Simulation summary

Pb₂Sb₂S₅ (Pnma)
functional: r²SCAN+rVV10
S 3p PDOS per atom integrated over occupied states: 4.6
occupied S 3p band center relative to the valence band maximum: -2.38 eV

AuK₂ (I4/mcm)
functional: r²SCAN
K 3p PDOS per atom integrated over occupied states: 6.0
DOS-weighted average of E − EF over occupied K 3p states: -15.81 eV
Au 5d PDOS per atom integrated over occupied states: 9.9
DOS-weighted average of E − EF over occupied Au 5d states: -3.96 eV